Simulation summary

Q: What does PET-MAD-S 1.6 (machine-learned potential) give for Li2AlGaSe4 (space group P-42m)?
A: The energy relative to the composition-weighted average of LiGaSe2 and LiAlSe2 in their P-4m2 forms is 0.486 meV/atom.

Task: estimate the r2SCAN meta-GGA result for RhPt3(10-10) (space group R-3m) (7.9 Å film).
Answer: surface energy γ 2.04 J/m²

Q: What does r2SCAN meta-GGA give for a neutral Cl vacancy in LiAgCl2 (space group I-42d) (32-atom cell, from the pure elements)?
A: The ΔE_f is 3.57 eV.

Task: estimate the DFT (PBEsol) result for InGa2As2Sb(100) (space group Imm2) (4.2 Å film).
Answer: theoretical band-gap energy 1.25 eV

Task: estimate the DFT-LDA result for Y2NiF8(110) (space group C2/m) (5.5 Å film).
Answer: IP 5.89 eV

Q: What does PET-OMat-S (machine-learned potential) give for Pt3Cu2In (space group Cmmm)?
A: The mean atomic volume is 15.1 Å³ per atom.

Task: estimate the mBEEF result for a neutral H interstitial in vacancy-ordered double perovskite rubidium hexachlorozirconate (space group Fm-3m) (36-atom cell, from the pure elements) (remark: doubtful: it includes the strain energy of another functional's geometry).
Answer: ΔE_f 2.63 eV

Task: estimate the r2SCAN meta-GGA result for a neutral missing Sb atom (site 6 of 6) in In6AlPSb6 (space group P1) (28-atom cell).
Answer: avg. 1NN radial relaxation around the defect (+ outward, − inward) -0.464 angstrom and max. displacement of host atoms 0.669 angstrom